{"compound": "near-interface dangling-bond defect on a Si atom bonded to three O atoms, in SiO2 on (001) silicon (model 3)", "system": "3.6 Å into the amorphous SiO2 from interface 2, total charge 0, reaction: Si• + HF → Si-F + H", "method": "LC-ωPBE", "remark": "one path at one site in one model; the released atom ends up bonded, not free; more than one step, with one saddle converged; not checked against measurements", "forward energy barrier [eV]": 1.09}
{"compound": "near-interface Si dangling bond with three C neighbours in SiO2 on the polar 4H-SiC surfaces", "system": "0.8 Å into the 4H-SiC from interface 1, the Si face, (0001), of 4H-SiC against SiO2, total charge 0, reaction: Si-H → bare Si + H in a nearby bond", "method": "RPBE", "remark": "one path at one site in one model; the bonds that change differ from those named; the reactants have a lower arrangement; a lower spin state wasn't relaxed; the same calculation in HSE06 missed its lab check", "forward energy barrier [eV]": 3.88}